At the r2SCAN level, the (10-10) surface of MgMoN2 [P63/mmc] shows an ionization potential of 3.37 eV.
According to r2SCAN, Cu3S3TeV [R3m] has a bulk modulus K of 45 GPa.
At the r2SCAN+rVV10 level, Sc2SeSi [Cmcm] shows an E_f of -1.40 eV/atom.
According to r2SCAN+rVV10, defect chalcopyrite CdIn2Te4 has an E_f of -0.47 eV/atom.
At the r2SCAN level, Ba7N8O16Ta8Ti [Pm] shows a magnetic moment of 0.00 Bohr magnetons per atom.
According to HSE06, as a correction to r2SCAN+rVV10, monoclinic AsFeO4(011) (remark: about 0.6 eV less on a face of like energy) has a HSE06 ionization potential of 9.70 eV and an EA (HSE06, most stable surface) of 5.58 eV.
At the LDA level, Hf2OZr2 [P4/mmm] shows a bulk modulus K of 153 GPa.
According to r2SCAN, Be3Te4Zn [P-43m] has a r2SCAN high-frequency relative permittivity of 7.13.
At the r2SCAN level, Li3AsO4 [Pmn21] shows a magnetic moment of 0.00 Bohr magnetons per atom.
According to r2SCAN+rVV10, AuRbSe [Cmcm] has an E_f of -0.82 eV/atom.
According to r2SCAN, Hf4N6Sc [C2/m] has a magnetic moment of 0.00 Bohr magnetons per atom.
According to LDA, GeHoSi(041) [Cmcm] has a surface formation energy of 1.09 J/m².
At the r2SCAN level, Nb2O7Th(100) [C2/m] shows a surface formation energy of 0.93 J/m².
According to r2SCAN, μ-Fe7Ta6 has a bulk modulus K of 192 GPa.
According to BEEF-vdW, TaW7 [Im-3m] has a calculated density of 18.64 g/cm³, an energy relative to the most stable decomposition products of 1 meV/atom and a Fermi-level density of states of 0.40 per eV per atom.
At the PBEsol level, HgN2Ti3 [P6_3/mmc] shows a volume of 12.3 A^3/atom.
According to r2SCAN, CoNi5Ti2 [Cmcm] has a max. atomic moment of 1.02 Bohr magnetons, a magnetization of 0.10 T, an absolute spin polarisation at the Fermi level of 82 % and an energy by which FM order is favored over the best competing order of 28 meV per magnetic atom.
According to r2SCAN+rVV10, AlInNa2S4 [I-4] has a bulk modulus K of 34 GPa.
According to r2SCAN+rVV10, the (001) surface of TiTaN2 [P4/mmm] has a surface formation energy of 1.81 J/m².
According to r2SCAN, ordered W0.4Mo0.6(215) [I4/mmm] has a surface formation energy of 3.36 J/m².
According to r2SCAN, F6GeNi [R-3] has a bulk modulus K of 42 GPa.
According to the study of doping limits (r2SCAN, against HSE06's band edges), Al3Ca3N5 [P-1] has an n-type doping limit below the conduction band minimum of 0.12 eV.
According to r2SCAN, BePt2Ta [P4/mmm] has a bulk modulus K of 249 GPa.
According to r2SCAN, CaCu5-type LaNi5(11-20) has a work function of 3.74 eV. Measurements on LaNi5 (phase not stated) find a work function of 3.47 eV (1200 to 1450 K, thermionic, at maximum emission current, thermionic emission).
According to r2SCAN+rVV10, Al4GeSb2Te [I-42m] has a calculated band gap of 1.27 eV.
According to r2SCAN, AlFe(100) [P4/mmm] has a surface formation energy of 2.28 J/m².
According to GW (G0W0@r2SCAN), Al2GeTe [I-42d] (start: r²SCAN) has a calculated band gap of 1.88 eV.
According to HSE06, Br2ClDy [C2/m] (remark: 4f levels left out) has a calculated band gap of 4.96 eV.
According to r2SCAN, kesterite-type Cu2SiTe4Zn has a calculated Eg^dir of 0.87 eV. Experiment gives Cu2SiTe4Zn (tetragonal, I-42m) a band gap of 1.47 eV.
At the r2SCAN+rVV10 level, SZr3 [P4_2/n] shows a magnetic moment of 0.00 Bohr magnetons per atom.
At the r2SCAN+rVV10 level, CdGaSbTe(010) [Pmn2_1] shows a surface formation energy of 0.37 J/m².
At the optB86b-vdW level, orthorhombic GeS [Pnma] shows a calculated band gap of 1.07 eV. As measured, GeS (Pnma) has a band gap of 1.6 eV.